Calculated properties

At the transition-state theory on rev-vdW-DF2//r2SCAN+rVV10 level, dichlorodimethylsilane adsorbed on clean (111) facet of Cu (0.88 nm² cell, gas at 10 Pa) (remark: this method missed its lab check on desorption) shows a log10 of the equilibrium fractional coverage of the molecular (non-dissociated) precursor state at 250 °C, ignoring its reactions of -8.8.
At the transition-state theory on rev-vdW-DF2//r2SCAN+rVV10 level, the reaction Ru(EtCp)2 → C14H17Ru* + H* (by C-H scission; Ru(EtCp)2 = bis(ethylcyclopentadienyl)ruthenium) at a full inhibitor layer of butyl(dimethylamino)dimethylsilane (bound by SiMe2(nBu)(NMe2) → SiC8H20N* + ½ H2; 1.9 per nm²), less one molecule per cell, on clean (0001) facet of Ru (1.57 nm² cell, gas at 10 Pa) (remark: not checked against measurements; an unconfirmed saddle; the inhibitors move aside, over an unknown barrier; with estimated vibrations) shows an Arrhenius activation energy at 250 °C, relative to the adsorbed state of 0.79 eV, a decadic logarithm of the rate coefficient in s⁻¹ for reaction out of the adsorbed state at 250 °C of 5.4, a log10 of the reverse rate constant in s⁻¹ at 250 °C of -11.0 and a log10 of the reaction probability per impingement at T = 250 °C of -4.1.
At the r2SCAN+rVV10 level, a full inhibitor layer of (3-aminopropyl)triethoxysilane (bound by APTES + H* → SiC7H18NO2* + C2H6O) on non-crystalline HfO2 with 6.7 surface OH groups per square nanometer (1.19 nm² cell, 1.7 molecules per nm²) (remark: one patch of a glass that a learned potential made) shows a diameter of the largest gap after removing the most weakly bound molecule of 6.2 angstrom, a vdW surface coverage fraction of 0.89, a D_max of the openings in the layer of 1.5 angstrom and a mean molecular height above the surface, measured to the topmost atom of 5.2 angstrom.
According to r2SCAN+rVV10, the reaction Mo(CO)6 → Mo(CO)5* + CO* at a full inhibitor layer of benzotriazole (bound by benzotriazole → C6H4N3* + ½ H2; 5.0 per nm²), less one molecule per cell, on bare TiN(100) (1.78 nm² cell) (remark: not checked against measurements; a structure isn't fully relaxed) has a reaction energy before product desorption, relative to the separated reactants of 1.34 eV.
At the r2SCAN+rVV10 level, the reaction [C7H5O2]* + MoCl5 → Cl* + [C7H5O2]MoCl4 at a full inhibitor layer of benzoic acid (bound by PhCOOH + OH* → C7H5O2* + H2O; 3.4 per nm²) on amorphous SiO2 with 4.1 OH per nm² (1.45 nm² cell) (remark: one patch of a glass that a learned potential made; the slab has a lower form) shows a Bader charge on the reacting Si atom in the transition state of 3.29 e, a Bader charge on the reacting O atom in the transition state of -1.25 e, a Bader charge on the reacting Mo atom in the transition state of 2.08 e and a Bader charge on the reacting Cl atom in the transition state of -0.63 e.
According to r2SCAN+rVV10, the reaction HfCl4 → HfCl3* + Cl* at a full inhibitor layer of (dimethylamino)trimethylsilane (bound by SiMe3(NMe2) → SiC3H9* + C2H6N*; 1.2 per nm²) on tungsten (110) surface with an ordered (2×1) oxygen adlayer in three-fold hollows at half-monolayer coverage (1.70 nm² cell) (remark: not checked against measurements) has a reaction energy before product desorption, relative to the separated reactants of -1.60 eV.
At the optB88-vdW//r2SCAN+rVV10 level, the reaction Cl* + Si3H8 → H* + SiH(SiH3)2Cl on Si0.5Ge0.5(100)-(2×1) slab with one Cl adsorbed on each atom of the surface dimers (1.22 nm² cell) (remark: r2SCAN+rVV10 missed its lab check on barriers; one random arrangement of the alloy) shows a reaction barrier from the adsorbed state of 1.34 eV and a ΔETS (vs. separated reactants) of 0.88 eV.
According to transition-state theory on optB88-vdW//r2SCAN+rVV10, HfCl4 adsorbed on a full inhibitor layer of butanethiol (bound by BuSH → C4H9S* + ½ H2; 5.0 per nm²), less one molecule per cell, on molybdenum (110) surface with an ordered (2×1) oxygen adlayer in three-fold hollows at half-monolayer coverage (1.82 nm² cell) (remark: not checked against measurements; the reference layer relaxed to a lower form; with estimated vibrations) has a decadic logarithm of the molecular desorption rate constant in s⁻¹ at 150 °C of 10.9, a decadic logarithm of the molecular desorption rate constant in s⁻¹ at 250 °C of 12.0 and a decadic logarithm of the molecular desorption rate constant in s⁻¹ at 350 °C of 12.7.
According to transition-state theory on r2SCAN+rVV10, the reaction HfCp2Cl2 → Hf(C5H5)Cl2* + C5H5* (with further changes of bonds; HfCp2Cl2 = dichlorobis(cyclopentadienyl)hafnium) on disordered RuO2/Ru(0001) with 3.8 OH nm⁻², a stand-in for ruthenium's native oxide (1.57 nm² cell, gas at 10 Pa) (remark: this method missed its lab check on sticking probabilities; a lower path may exist; includes a rearrangement of the surface; one patch of a glass that a learned potential made; other bonds change too; the product can fall back, so it assumes a further step that takes 1 s; with estimated vibrations) has a log10 of net reaction events per site per second at 150 °C, disregarding competing reactions of 2.7, a log10 of net reaction events per site per second at 250 °C, disregarding competing reactions of 2.8, a log10 of net reaction events per site per second at 350 °C, disregarding competing reactions of 0.2 and a log10 of net reaction events per site per second at 450 °C, disregarding competing reactions of -1.9.
According to transition-state theory on optB88-vdW//r2SCAN+rVV10, the reaction O-H* + AsH3 → O-AsH2* + H2 (with that O pulled off the surface in the product's settled form, so that the unit has no bond to the surface) on non-crystalline Al2O3 with 7.2 surface OH groups per square nanometer (1.11 nm² cell, gas at 10 Pa) (remark: r2SCAN+rVV10 missed its lab check on sticking probabilities; a lower path may exist; one patch of a glass that a learned potential made; the slab has a lower form) has an Arrhenius activation energy at 250 °C, relative to the adsorbed state of 1.66 eV, a decadic logarithm of the rate coefficient in s⁻¹ for reaction out of the adsorbed state at 250 °C of -4.9 and a log10 of the reaction probability per impingement at T = 250 °C of -16.9.